Relaxed structures from a DFT study of the reaction Si-O + H2S → Si-SH + H-O of one molecule with one Si-O bond in organosilicate glass (SiCOH) with one methyl group to each Si (modelled as Si22C22O33H66)

They can include metastable forms, forms that only their symmetry keeps from distorting, and reference structures, such as a clean host or a free molecule. Many lattices were held, and may come from another functional. Learned potentials proposed many of the starting structures, and made any amorphous part.

A cell of the film with the gas or its products, at a minimum along the reaction's path (22 C, 68 H, 33 O, 1 S and 22 Si atoms), relaxed in r2SCAN+rVV10:
146
Lattice="11.9226 0.101 -0.072 0.0994 11.7058 -0.0318 -0.0716 -0.0326 11.9666" pbc="T T T"
O 2.223 3.67 0.027
O 6.114 0.188 0.228
O 0.817 1.434 0.228
Si 4.534 0.576 0.347
O 4.397 2.179 0.385
Si 10.061 10.573 0.648
Si 3.712 3.627 0.687
O 8.444 10.618 0.899
O 10.548 0.34 1.011
O 7.036 4.623 1.025
H 3.077 8.722 0.997
H 4.646 7.905 1.107
H 8.378 2.053 1.324
H 3.156 6.973 1.269
Si 11.768 1.318 1.443
Si 7.278 11.615 1.417
H 8.101 7.459 1.469
C 3.629 7.929 1.516
H 10.456 8.295 1.529
H 11.941 9.248 1.46
H 0.352 5.44 1.682
C 10.87 9.293 1.695
O 4.071 11.658 1.706
O 11.123 2.756 1.817
C 7.838 1.497 2.096
O 9.339 4.607 2.275
Si 7.82 5.17 2.331
C 7.801 7.01 2.419
H 7.023 2.137 2.451
C 3.677 3.949 2.497
O 6.409 10.853 2.594
H 1.377 11.275 2.625
H 3.29 4.947 2.722
C 0.114 5.216 2.728
H 6.793 7.365 2.654
Si 10.754 4.004 2.778
H 10.756 9.534 2.758
C 0.775 0.502 2.932
H 8.533 1.341 2.929
H 4.696 3.903 2.898
H 3.061 3.215 3.028
H 11.687 6.241 3.129
Si 4.853 11.151 3.054
H 1.039 4.908 3.225
H 8.473 7.382 3.201
H 1.544 1.195 3.29
Si 3.66 8.268 3.331
O 7.066 4.503 3.621
O 4.152 9.811 3.591
H 1.236 8.622 3.705
H 0.092 0.3 3.762
O 4.77 7.289 4.036
H 5.165 1.661 4.073
H 7.902 10.579 4.094
H 1.756 7.01 4.234
C 2.041 8.066 4.197
O 10.645 3.43 4.304
C 4.718 0.72 4.409
H 3.69 0.931 4.727
S 8.904 10.765 4.977
H 11.593 7.532 5.08
Si 7.194 4.784 5.223
H 2.11 8.424 5.232
H 5.276 0.379 5.288
H 9.837 7.341 5.289
O 6.726 6.312 5.515
H 8.778 9.527 5.478
O 8.761 4.713 5.625
Si 5.337 7.151 5.558
H 6.159 9.464 5.606
Si 10.111 3.824 5.792
C 10.78 7.543 5.809
H 5.152 3.573 5.868
H 0.139 11.343 5.917
H 6.586 2.54 6.037
H 1.898 11.228 6.048
C 6.204 3.558 6.17
H 10.741 8.546 6.243
H 9.117 1.629 6.318
C 5.647 8.806 6.315
O 4.229 6.285 6.387
O 11.195 4.798 6.527
H 4.705 9.29 6.597
C 0.991 11.549 6.573
H 0.949 0.928 6.749
C 9.789 2.334 6.816
H 10.703 1.793 7.075
Si 11.019 6.298 7.143
H 6.255 3.801 7.236
H 6.282 8.717 7.202
H 3.723 1.206 7.488
H 9.312 2.647 7.753
H 2.206 4.346 7.789
O 0.98 9.047 7.872
Si 3.889 6.122 7.97
H 8.251 11.349 8.037
H 3.822 3.665 8.06
O 9.724 6.301 8.139
O 0.427 6.49 8.107
H 4.791 11.569 8.088
Si 0.812 10.636 8.161
C 3.149 4.484 8.327
C 4.179 0.793 8.394
O 2.899 7.335 8.403
H 4.942 1.5 8.738
Si 1.347 7.694 8.699
O 11.271 11.019 8.742
O 5.28 6.318 8.793
O 9.866 8.802 8.894
O 7.576 7.537 9.088
C 8.465 11.311 9.111
Si 9.182 7.36 9.245
O 1.966 11.05 9.229
H 5.168 9.452 9.322
H 2.942 4.402 9.399
H 8.479 0.635 9.5
H 6.085 3.671 9.466
Si 9.981 10.329 9.456
H 7.597 10.877 9.621
Si 2.92 0.491 9.705
H 0.121 4.265 9.745
H 11.093 2.875 9.769
Si 6.145 7.251 9.803
O 2.115 1.868 10.018
H 7.756 3.828 10.034
C 5.309 8.833 10.213
C 11.711 3.57 10.348
C 6.725 3.628 10.351
C 1.141 7.929 10.514
H 4.321 8.655 10.647
H 6.684 2.611 10.758
H 0.143 8.28 10.789
C 9.617 6.775 10.938
H 1.859 8.685 10.852
H 5.895 9.412 10.935
O 3.743 11.655 11.033
H 11.082 4.017 11.126
H 10.697 6.653 11.053
H 1.349 6.999 11.058
O 10.252 10.208 11.053
Si 1.21 2.582 11.169
H 9.145 5.811 11.15
O 6.418 6.386 11.157
Si 6.157 4.846 11.613
H 9.268 7.486 11.691
O 4.555 4.7 11.89

A cell of the film with the gas or its products, at a minimum along the reaction's path (22 C, 68 H, 33 O, 1 S and 22 Si atoms), relaxed in r2SCAN+rVV10:
146
Lattice="11.9226 0.101 -0.072 0.0994 11.7058 -0.0318 -0.0716 -0.0326 11.9666" pbc="T T T"
O 0.801 1.564 0.174
O 10.398 0.523 0.496
Si 3.956 3.626 0.528
Si 9.891 10.72 0.48
H 7.643 7.376 0.675
O 4.548 2.126 0.782
O 7.194 4.244 0.843
O 8.296 10.855 0.791
H 0.366 5.588 1.049
Si 11.488 1.538 1.144
Si 4.341 0.575 1.173
O 10.796 3.004 1.313
H 11.806 9.522 1.439
O 5.879 11.571 1.37
H 4.279 9.24 1.516
H 8.151 2.101 1.605
H 2.567 9.651 1.628
C 7.326 7.024 1.659
H 3.073 7.956 1.659
H 10.298 8.632 1.696
C 10.747 9.632 1.7
H 6.244 7.173 1.752
Si 7.392 11.546 1.946
O 9.401 5.14 1.984
Si 7.785 5.268 1.954
H 3.6 5.602 1.957
C 3.335 8.966 2
C 3.936 4.57 2.104
C 0.273 5.304 2.102
Si 10.749 4.303 2.3
H 1.205 4.816 2.398
H 7.813 7.649 2.415
O 3.481 0.475 2.531
C 7.921 1.491 2.483
H 4.932 4.589 2.556
H 0.169 6.222 2.691
H 10.681 10.016 2.723
H 0.828 11.599 2.719
C 0.172 0.831 2.841
H 3.259 4.098 2.823
H 8.843 1.396 3.071
H 7.181 2.024 3.088
H 0.852 1.58 3.253
O 7.162 4.748 3.361
H 6.615 9.397 3.366
H 11.277 0.798 3.486
S 7.551 10.303 3.713
O 10.72 3.762 3.838
Si 3.462 8.964 3.848
Si 3.784 0.342 4.141
O 4.831 8.112 4.2
H 1.076 8.66 4.262
H 1.936 7.117 4.435
H 6.005 0.038 4.45
O 5.322 0.738 4.511
H 2.934 2.566 4.523
O 3.601 10.484 4.472
C 1.99 8.191 4.643
H 11.224 7.454 4.846
Si 7.311 5.085 4.946
C 2.794 1.609 5.04
H 1.726 1.408 5.103
O 6.815 6.623 5.18
O 8.891 5.001 5.319
Si 10.199 4.029 5.356
H 9.115 1.825 5.617
H 5.301 3.86 5.616
Si 5.473 7.467 5.558
H 6.721 2.823 5.664
H 9.724 7.737 5.74
H 1.997 8.324 5.73
C 10.811 7.645 5.84
C 6.36 3.832 5.89
H 3.18 1.734 6.054
H 10.773 1.816 6.244
C 9.857 2.412 6.17
O 11.335 4.848 6.19
O 4.372 6.412 6.16
H 11.21 8.596 6.203
H 6.162 9.739 6.181
H 0.763 11.356 6.434
C 5.845 8.846 6.728
H 2.484 11.273 6.79
H 6.448 4.003 6.967
Si 11.188 6.258 7.003
H 9.476 2.567 7.186
C 1.508 11.508 7.224
H 2.493 4.171 7.299
H 4.938 9.112 7.286
H 6.632 8.588 7.439
H 1.396 0.858 7.542
H 4.116 3.479 7.518
H 8.901 11.067 7.483
Si 4.133 5.948 7.706
C 3.431 4.257 7.86
O 0.652 6.345 7.915
O 9.968 6.083 8.08
O 1.296 8.871 8.147
H 4.408 0.115 8.235
O 5.588 6.067 8.429
O 3.144 7.024 8.411
Si 1.147 10.407 8.64
C 8.768 11.043 8.569
Si 1.596 7.385 8.732
H 7.797 10.581 8.776
H 3.215 4.062 8.917
O 10.168 8.553 8.866
H 8.636 0.37 8.963
O 7.831 7.38 9.028
O 11.554 10.786 9.076
H 0.708 3.995 9.235
Si 9.436 7.132 9.202
H 11.592 2.673 9.331
C 4.76 11.699 9.263
H 6.834 2.563 9.442
Si 10.119 10.096 9.38
H 5.29 10.749 9.376
H 5.354 0.795 9.56
Si 6.472 6.71 9.626
H 4.895 8.564 9.909
O 2.179 10.626 9.886
C 0.244 3.321 9.961
O 2.463 1.524 10.18
Si 3.157 0.057 10.352
C 7.167 2.637 10.482
H 8.263 2.67 10.486
H 11.455 4.004 10.486
O 7.013 5.48 10.534
C 1.406 7.352 10.566
C 5.485 7.937 10.584
H 10.978 6.347 10.907
C 9.899 6.512 10.872
H 0.473 7.807 10.912
H 6.865 1.728 11.012
Si 1.464 2.48 11.043
H 1.475 6.332 10.962
H 2.231 7.934 10.992
O 9.924 10.018 10.987
H 9.407 5.562 11.088
H 4.778 7.418 11.241
H 6.112 8.587 11.203
Si 6.522 4.15 11.306
O 4.892 4.241 11.387
H 9.644 7.218 11.668
O 2.391 3.558 11.848
O 3.621 11.497 11.889

A cell of the film after the reaction (22 C, 68 H, 33 O, 1 S and 22 Si atoms), relaxed in r2SCAN+rVV10:
146
Lattice="11.9226 0.101 -0.072 0.0994 11.7058 -0.0318 -0.0716 -0.0326 11.9666" pbc="T T T"
O 0.827 1.578 0.191
O 10.428 0.516 0.491
Si 3.96 3.645 0.512
Si 9.904 10.721 0.485
H 7.665 7.371 0.648
O 4.536 2.145 0.795
O 7.207 4.25 0.823
O 8.307 10.876 0.782
H 0.399 5.558 1.072
Si 4.346 0.59 1.177
Si 11.508 1.535 1.151
O 10.804 2.995 1.326
O 5.891 11.597 1.364
H 4.254 9.246 1.503
H 11.787 9.484 1.457
H 8.156 2.119 1.63
C 7.347 7.028 1.636
H 2.55 9.682 1.631
H 6.266 7.183 1.728
H 3.031 7.979 1.651
H 10.255 8.64 1.729
C 10.732 9.627 1.719
Si 7.796 5.27 1.939
H 3.609 5.654 1.891
Si 7.402 11.556 1.942
O 9.41 5.136 1.978
C 3.311 8.983 1.994
C 3.941 4.626 2.065
C 0.282 5.291 2.127
Si 10.752 4.293 2.31
H 7.837 7.657 2.386
O 3.492 0.478 2.538
C 7.939 1.493 2.5
H 4.937 4.654 2.518
H 1.206 4.807 2.45
H 0.166 6.217 2.7
H 10.68 10.025 2.737
H 0.844 11.588 2.722
C 0.187 0.819 2.847
H 3.262 4.177 2.798
H 8.868 1.388 3.073
H 7.206 2.012 3.125
H 0.864 1.566 3.267
O 7.165 4.757 3.344
H 6.606 9.399 3.338
H 11.289 0.78 3.487
S 7.549 10.293 3.696
O 10.706 3.749 3.847
Si 3.453 8.97 3.841
Si 3.795 0.342 4.147
O 4.817 8.106 4.181
H 1.068 8.691 4.275
H 1.91 7.134 4.426
H 6.113 11.737 4.419
O 5.333 0.732 4.52
H 2.943 2.568 4.527
O 3.605 10.485 4.474
C 1.98 8.206 4.644
Si 7.305 5.092 4.931
H 11.239 7.47 4.856
C 2.806 1.611 5.046
H 1.739 1.409 5.116
O 6.805 6.628 5.165
O 8.883 5.012 5.314
Si 10.183 4.03 5.363
Si 5.459 7.466 5.541
H 9.094 1.828 5.629
H 6.721 2.829 5.648
H 5.296 3.858 5.59
H 9.725 7.731 5.733
H 1.999 8.329 5.732
C 10.812 7.648 5.846
C 6.353 3.836 5.87
H 3.197 1.738 6.059
O 4.361 6.404 6.139
C 9.825 2.422 6.187
O 11.323 4.845 6.196
H 11.197 8.599 6.223
H 6.142 9.74 6.166
H 10.74 1.827 6.287
H 0.794 11.332 6.431
C 5.818 8.848 6.712
H 2.51 11.249 6.809
H 6.435 4.009 6.947
Si 11.182 6.258 7.005
H 9.426 2.591 7.193
C 1.53 11.489 7.229
H 2.493 4.158 7.302
H 4.903 9.117 7.255
H 6.595 8.594 7.436
H 1.416 0.842 7.537
H 4.122 3.475 7.506
H 8.849 11.089 7.526
Si 4.13 5.944 7.687
C 3.436 4.25 7.853
O 0.645 6.338 7.92
O 9.959 6.091 8.081
H 4.404 0.11 8.237
O 1.288 8.862 8.173
O 5.59 6.07 8.4
O 3.142 7.019 8.395
Si 1.146 10.403 8.65
C 8.751 11.061 8.616
Si 1.596 7.371 8.739
H 3.233 4.057 8.913
O 10.156 8.567 8.857
H 7.784 10.604 8.854
H 8.636 0.388 9.014
O 7.823 7.389 9.025
O 11.548 10.796 9.065
H 0.694 3.978 9.224
Si 9.428 7.145 9.198
H 11.582 2.655 9.343
C 4.754 11.68 9.263
H 6.832 2.525 9.445
Si 10.117 10.105 9.388
H 5.264 10.718 9.367
H 5.365 0.759 9.568
Si 6.469 6.697 9.609
H 4.863 8.521 9.92
O 2.167 10.628 9.905
C 0.236 3.311 9.96
O 2.467 1.526 10.178
Si 3.154 0.056 10.357
C 7.179 2.617 10.479
H 8.275 2.661 10.465
H 11.452 3.998 10.485
O 7.025 5.455 10.493
C 1.423 7.314 10.574
C 5.472 7.902 10.586
H 10.974 6.323 10.88
C 9.903 6.536 10.871
H 0.493 7.764 10.932
H 6.892 1.714 11.027
Si 1.47 2.486 11.04
H 1.496 6.29 10.958
H 2.251 7.893 11.001
O 9.948 10.008 10.998
H 9.377 5.613 11.121
H 4.78 7.366 11.247
H 6.093 8.56 11.201
Si 6.535 4.138 11.287
O 4.905 4.232 11.363
H 9.703 7.271 11.656
O 2.399 3.579 11.823
O 3.626 11.51 11.895

A cell of the film with the gas or its products, at a minimum along the reaction's path (22 C, 68 H, 33 O, 1 S and 22 Si atoms), relaxed in r2SCAN+rVV10:
146
Lattice="11.9226 0.101 -0.072 0.0994 11.7058 -0.0318 -0.0716 -0.0326 11.9666" pbc="T T T"
H 9.309 7.578 -0.076
O 2.276 3.623 0.124
O 6.164 0.137 0.291
O 0.741 1.462 0.257
Si 4.587 0.541 0.371
O 4.475 2.147 0.393
Si 3.791 3.587 0.721
Si 10.109 10.603 0.816
O 8.487 10.609 1.016
O 7.065 4.618 1.051
H 2.787 8.485 1.101
O 10.561 0.368 1.24
H 4.263 7.506 1.166
Si 11.779 1.397 1.54
H 8.349 2.026 1.5
H 2.693 6.77 1.523
Si 7.28 11.564 1.525
H 0.304 5.526 1.615
H 7.981 7.524 1.565
C 3.292 7.679 1.645
H 10.454 8.323 1.717
H 11.962 9.243 1.661
O 4.081 11.621 1.711
O 11.113 2.834 1.883
C 10.889 9.314 1.877
C 7.79 1.451 2.244
O 9.362 4.736 2.302
Si 7.811 5.198 2.367
C 3.833 3.885 2.527
C 7.665 7.03 2.488
H 6.953 2.074 2.578
O 6.386 10.768 2.649
C 0.152 5.304 2.678
H 6.625 7.313 2.675
H 1.404 11.391 2.746
Si 10.773 4.121 2.804
H 3.448 4.87 2.804
H 4.868 3.828 2.883
H 10.771 9.563 2.938
C 0.892 0.675 2.998
H 8.454 1.293 3.101
H 3.241 3.132 3.056
H 1.102 4.962 3.1
H 11.789 6.336 3.106
Si 4.818 11.04 3.058
H 1.734 1.348 3.187
H 8.266 7.427 3.313
Si 3.5 8.158 3.416
O 4.099 9.676 3.502
O 7.1 4.463 3.645
H 0.305 0.614 3.92
H 1.136 8.678 3.97
O 4.599 7.159 4.115
H 5.057 1.512 4.173
O 10.645 3.601 4.348
C 1.951 8.105 4.426
C 4.615 0.553 4.463
H 1.616 7.069 4.545
H 3.577 0.742 4.756
H 11.345 7.527 5.143
H 5.151 0.192 5.347
Si 7.131 4.721 5.252
H 2.121 8.51 5.432
S 2.072 3.426 5.489
O 6.614 6.229 5.545
H 9.611 7.314 5.494
Si 5.231 7.068 5.613
H 6.154 9.323 5.566
H 2.892 4.478 5.681
O 8.674 4.687 5.744
H 5.099 3.428 5.83
Si 10.058 3.851 5.84
C 10.59 7.541 5.932
H 6.562 2.445 5.988
H 0.092 11.368 5.998
H 9.26 1.539 6.099
C 6.147 3.447 6.141
H 1.851 11.215 6.086
H 1.081 3.989 6.207
H 10.555 8.553 6.348
C 5.585 8.743 6.301
O 4.161 6.209 6.511
H 4.664 9.293 6.528
C 0.965 11.561 6.631
C 9.807 2.256 6.721
O 11.088 4.805 6.677
H 0.963 0.937 6.795
H 10.75 1.789 7.018
H 6.173 3.657 7.215
H 6.188 8.67 7.21
Si 10.951 6.325 7.267
H 3.71 1.343 7.542
H 9.221 2.426 7.631
O 0.943 9.069 7.934
H 4.775 11.656 8.043
Si 3.9 6.172 8.124
O 0.437 6.509 8.109
Si 0.822 10.66 8.228
H 2.219 4.388 8.321
H 8.278 11.354 8.251
C 4.184 0.871 8.411
H 3.849 3.721 8.37
O 9.742 6.331 8.361
O 2.893 7.393 8.483
C 3.232 4.565 8.689
Si 1.325 7.716 8.749
H 4.965 1.547 8.776
O 5.33 6.469 8.836
O 11.314 11.068 8.874
O 9.945 8.836 9.096
O 7.616 7.656 9.248
O 2.027 11.05 9.243
C 8.52 11.334 9.319
H 6.217 3.799 9.431
Si 9.209 7.421 9.442
H 5.183 9.554 9.495
Si 10.057 10.372 9.635
Si 2.954 0.51 9.733
H 8.535 0.664 9.69
H 11.162 3.021 9.774
H 3.205 4.566 9.784
H 0.226 4.39 9.864
Si 6.167 7.347 9.916
H 7.67 10.902 9.857
O 2.115 1.856 10.084
H 7.86 3.914 10.084
C 6.815 3.708 10.343
C 11.781 3.665 10.41
C 5.316 8.905 10.367
C 1.111 7.915 10.567
H 6.746 2.674 10.7
H 4.321 8.706 10.778
H 0.114 8.247 10.861
H 1.824 8.676 10.906
O 3.806 11.651 11.035
C 9.598 6.832 11.144
H 1.345 6.982 11.093
H 5.886 9.465 11.115
Si 1.228 2.596 11.231
H 11.136 4.082 11.192
O 6.409 6.427 11.238
O 10.37 10.276 11.227
H 9.118 5.87 11.349
H 10.675 6.704 11.285
Si 6.195 4.865 11.637
O 4.596 4.667 11.887

A cell of the film with the gas or its products, at a minimum along the reaction's path (22 C, 68 H, 33 O, 1 S and 22 Si atoms), relaxed in r2SCAN+rVV10:
146
Lattice="11.9226 0.101 -0.072 0.0994 11.7058 -0.0318 -0.0716 -0.0326 11.9666" pbc="T T T"
O 6.194 0.126 0.22
O 0.806 1.405 0.247
O 2.325 3.589 0.286
Si 4.633 0.581 0.389
O 4.579 2.187 0.567
Si 3.865 3.635 0.809
Si 10.225 10.657 0.836
H 8.305 2.17 0.912
O 8.598 10.711 1.003
H 3.488 8.67 1.052
O 6.951 4.979 1.195
H 3.818 6.935 1.218
H 5.151 8.089 1.186
H 10.625 8.253 1.394
Si 7.39 11.714 1.417
O 10.745 0.306 1.509
C 4.128 7.93 1.547
Si 11.895 1.442 1.573
H 0.148 9.16 1.618
O 11.141 2.873 1.697
C 10.987 9.23 1.717
O 4.175 11.572 1.71
C 7.904 1.701 1.817
H 8.446 7.647 1.781
H 0.576 5.365 1.872
O 9.393 4.766 2.131
H 7.09 2.338 2.18
Si 7.909 5.361 2.434
H 8.705 1.701 2.558
C 3.906 4.082 2.593
Si 10.727 4.062 2.711
C 8.049 7.177 2.685
O 6.57 11.063 2.679
H 3.433 5.055 2.761
H 10.816 9.319 2.796
H 4.94 4.153 2.946
C 0.189 5.167 2.879
H 7.082 7.631 2.905
H 1.546 0.025 2.994
C 1.075 1.01 3.082
H 1.878 1.751 3.135
Si 4.981 11.171 3.086
H 3.38 3.344 3.208
H 11.809 6.218 3.254
Si 4.036 8.201 3.366
H 1.015 4.758 3.472
H 8.731 7.413 3.51
H 1.591 8.472 3.645
O 4.418 9.773 3.649
O 7.287 4.566 3.722
H 0.516 1.046 4.023
H 4.997 1.723 4.062
H 2.107 6.828 4.059
O 5.168 7.281 4.119
C 2.38 7.885 4.13
O 10.415 3.368 4.151
C 4.658 0.744 4.414
H 7.89 1.347 4.625
H 3.608 0.834 4.712
H 9.43 0.499 4.844
H 2.396 8.146 5.194
H 5.237 0.482 5.306
C 8.765 1.254 5.278
Si 7.185 4.633 5.346
H 10.05 6.246 5.32
Si 9.636 2.874 5.479
H 6.974 9.316 5.474
H 4.85 3.843 5.634
H 11.583 5.41 5.639
H 11.549 7.17 5.572
Si 5.706 7.239 5.663
O 6.956 6.189 5.766
H 6.019 2.534 5.912
O 8.6 4.049 5.934
C 10.98 6.288 5.892
C 5.836 3.601 6.043
H 0.319 10.06 6.144
H 8.418 0.877 6.246
C 6.249 8.916 6.193
H 5.391 9.597 6.211
H 1.079 11.636 6.411
O 4.431 6.679 6.51
H 2.048 10.156 6.521
C 1.067 10.592 6.741
S 11.207 2.637 6.936
H 5.811 3.799 7.121
H 2.357 4.51 7.2
H 6.716 8.9 7.179
H 3.53 1.28 7.487
H 10.702 1.531 7.516
Si 10.666 6.407 7.701
H 3.796 3.862 8.009
C 3.053 4.661 8.034
Si 3.805 6.34 7.966
O 9.773 7.734 7.992
H 4.61 11.618 8.014
H 10.097 4.287 8.148
O 2.649 7.451 8.293
C 4.048 0.856 8.354
O 9.833 5.189 8.391
O 0.204 6.422 8.503
Si 0.699 10.473 8.542
H 4.853 1.545 8.633
O 11.17 11.267 8.771
H 8.557 1.267 8.907
H 2.48 4.539 8.958
O 5.02 6.462 9.035
O 7.351 7.725 9.085
O 0.61 8.942 9.059
Si 1.262 7.462 9.16
H 4.942 9.562 9.243
Si 8.893 8.207 9.273
O 8.93 9.839 9.257
O 1.867 11.201 9.396
H 6.527 4.137 9.489
Si 2.887 0.608 9.763
Si 9.899 11.037 9.775
C 8.815 0.883 9.901
Si 5.966 7.464 9.898
H 0.247 4.43 9.975
O 2.153 2.019 10.104
H 11.106 3.136 10.055
C 5.139 9.069 10.202
H 7.874 0.695 10.429
H 9.354 1.675 10.432
H 8.048 4.172 10.382
C 6.973 3.981 10.476
C 11.819 3.764 10.599
H 4.182 8.96 10.718
H 6.827 2.933 10.758
H 9.537 6.415 10.809
C 9.556 7.509 10.844
H 5.771 9.743 10.79
C 1.597 7.014 10.915
H 2.273 6.155 11.002
H 10.582 7.841 11.023
O 3.7 0.096 11.082
O 10.507 10.595 11.222
Si 1.269 2.64 11.322
O 6.301 6.661 11.278
H 11.274 4.26 11.408
H 0.675 6.764 11.45
H 2.068 7.856 11.431
Si 6.183 5.095 11.709
H 8.935 7.834 11.685
O 4.603 4.703 11.891

A cell of the film after the reaction (22 C, 68 H, 33 O, 1 S and 22 Si atoms), relaxed in r2SCAN+rVV10:
146
Lattice="11.9226 0.101 -0.072 0.0994 11.7058 -0.0318 -0.0716 -0.0326 11.9666" pbc="T T T"
O 2.383 3.559 0.169
O 0.794 1.431 0.341
O 6.264 11.719 0.345
O 4.612 2.13 0.427
Si 4.612 0.514 0.479
H 8.157 2.266 0.648
Si 3.924 3.585 0.697
H 4.689 7.389 0.996
H 3.262 8.428 1.013
O 7.058 5.004 1.053
Si 10.205 10.736 1.148
O 8.585 10.838 1.347
H 3.107 6.713 1.427
C 3.752 7.59 1.525
Si 7.269 0.183 1.593
C 7.854 1.919 1.64
O 10.776 0.405 1.729
Si 11.892 1.577 1.673
O 11.112 3.004 1.677
H 0.761 5.407 1.713
H 8.195 7.842 1.654
H 10.494 8.349 1.725
O 4.141 11.683 1.876
H 7.05 2.575 1.984
O 9.523 5.06 1.992
H 0.068 9.171 1.978
C 10.906 9.303 2.064
H 8.712 2.05 2.301
Si 7.981 5.486 2.289
C 4.017 3.957 2.495
Si 10.804 4.288 2.618
C 7.89 7.302 2.554
C 0.338 5.314 2.72
H 5.059 4.147 2.772
H 3.437 4.836 2.784
H 6.875 7.62 2.797
O 6.553 11.526 2.941
H 1.698 0.4 3.104
H 3.663 3.102 3.082
H 0.066 6.314 3.071
H 10.722 9.392 3.14
C 1.08 1.298 3.203
O 4.886 9.506 3.221
Si 4.983 11.115 3.174
H 1.755 2.154 3.296
Si 4.047 8.102 3.265
H 1.121 4.921 3.377
H 8.547 7.622 3.37
O 7.468 4.624 3.578
H 1.857 9.132 3.836
O 5.003 7.012 4.041
H 0.506 1.225 4.133
O 10.457 3.73 4.103
H 1.893 7.404 4.232
C 2.484 8.326 4.237
H 8.191 1.379 4.314
H 9.83 0.725 4.406
H 3.998 1.192 4.678
C 4.207 0.122 4.762
C 9.085 1.327 4.941
H 6.035 2.335 4.881
H 3.37 11.328 5
H 9.924 6.649 5.144
Si 7.176 4.486 5.163
H 4.876 3.614 5.292
H 2.707 8.552 5.285
Si 9.77 2.99 5.372
H 11.5 5.865 5.362
H 11.375 7.633 5.416
H 6.682 9.11 5.413
C 5.878 3.226 5.498
Si 5.503 6.977 5.598
H 5.01 11.685 5.556
O 6.766 5.946 5.746
C 10.872 6.698 5.69
H 8.821 0.794 5.861
O 8.572 4.006 5.907
C 6.021 8.652 6.157
H 5.15 9.307 6.277
H 1.505 9.98 6.341
H 11.669 10.29 6.347
O 4.226 6.389 6.421
H 5.914 2.912 6.547
H 0.811 11.606 6.501
C 0.702 10.559 6.806
S 11.215 2.658 6.898
H 6.557 8.608 7.108
H 9.12 4.946 7.41
Si 10.612 6.633 7.51
H 10.92 3.806 7.557
H 3.936 1.261 7.703
H 2.359 4.23 7.808
H 4.056 3.765 7.988
O 9.79 5.307 8.018
Si 3.826 6.202 7.987
O 9.795 7.958 7.974
C 3.295 4.476 8.322
O 0.124 6.429 8.347
O 2.642 7.267 8.334
H 5.075 11.715 8.379
C 4.353 0.88 8.641
Si 0.751 10.412 8.64
O 5.166 6.558 8.833
H 5.005 1.655 9.06
Si 1.221 7.339 9.134
O 7.41 7.909 9.118
O 0.685 8.865 9.12
H 8.944 1.438 9.164
O 2.14 11.025 9.212
O 11.394 11.283 9.202
H 6.555 4.211 9.337
Si 8.962 8.352 9.318
H 4.795 9.563 9.258
H 3.147 4.312 9.394
O 9.047 9.973 9.421
Si 3.009 0.468 9.831
H 0.33 4.277 9.824
Si 5.997 7.536 9.83
H 11.181 2.989 9.925
O 2.141 1.807 10.132
Si 10.03 11.103 10.063
C 9.014 0.988 10.16
H 8.1 4.254 10.2
C 5.06 9.061 10.194
C 7.031 4.041 10.31
H 7.998 0.818 10.531
C 11.865 3.648 10.469
H 6.917 2.982 10.563
H 9.709 6.435 10.664
H 4.127 8.858 10.726
H 9.506 1.713 10.816
C 9.642 7.518 10.817
H 5.652 9.757 10.795
C 1.433 6.766 10.87
H 2.108 5.909 10.955
H 10.632 7.905 11.072
H 11.284 4.184 11.227
O 6.29 6.677 11.185
O 3.743 11.623 11.206
Si 1.289 2.556 11.294
H 0.478 6.483 11.321
H 1.857 7.58 11.465
O 10.466 10.565 11.539
Si 6.24 5.101 11.589
H 8.981 7.693 11.672
O 4.678 4.652 11.792
